Calculated properties

With DD-PBE0 on HSE06 geometries, we obtain for substitutional Mg on the Zr site complexed with substitutional N on the O site in m-ZrO2 (charge 0, spin 1/2, on the O site with 3 Zr at a mean 2.09 Å, about C1 symmetry, nucleus: N with 1 O at 1.37 Å, 2 Zr at 2.24 to 2.26 Å and 1 Mg at 2.39 Å, part of the defect and with the most spin) an isotropic part of the nitrogen-14 hyperfine tensor of 27.1 MHz, an axial part b of the ¹⁴N hyperfine interaction (A∥ = a_iso + 2b) of 35.8 MHz, a ¹⁴N nuclear quadrupole coupling constant of -6.45 MHz and an atomic spin population (Voronoi partitioning) of 0.697 electrons.

With HISS, we obtain for substitutional Zn on the Al site complexed with a missing Al atom in w-AlN (net spin 3 μB at charge -1 and 2 μB at charge -2) (remark: the spin is unsure; the pair isn't bound at some charges; such values missed their lab check) a PL FWHM (0 K, electron capture, initial charge -1) of 0.57 eV.

With HSE06 + transition-state theory with a kT/h prefactor, we obtain for a near-interface Si dangling bond with three Si back-bonds at HfO2/Si(001) (0.7 Å into the Si from interface 2, the lower (001) face of Si against HfO2, total charge 0, reaction: Si-H → bare Si + H on a nearby anion) (remark: one path at one site in one model; the atom ends bonded to another, not bare; this method missed its lab check) a decadic logarithm of the ZPVE-corrected rate constant of the reverse reaction in s⁻¹ at 125 °C of 2.8 and a decadic logarithm of the ZPVE-corrected rate constant of the reverse reaction in s⁻¹ at 400 °C of 7.2.

With LAK on r²SCAN geometries, we obtain for an H atom (neighbours Ga at 1.77 Å (which has 4 O), Ga at 1.77 Å (3 O); nearest O at 2.50 and 2.52 Å) at an O vacancy holding two H (charge +2; as one H on metal and a hydroxyl; the missing O was bonded to 2 Ga and 1 Zn; nearest metals Ga at 1.7 Å, Ga at 1.9 Å, Zn at 2.3 Å, Zn at 2.7 Å and Ga at 3.4 Å) in Ga-Zn-O in the amorphous phase (Ga:Zn at. ratio 1:1) (remark: such values missed their lab check, which had only other elements; a learned potential made the glass) a NQCC C_Q for ²H of 0.074 MHz and a quadrupolar asymmetry parameter η_Q of 0.11.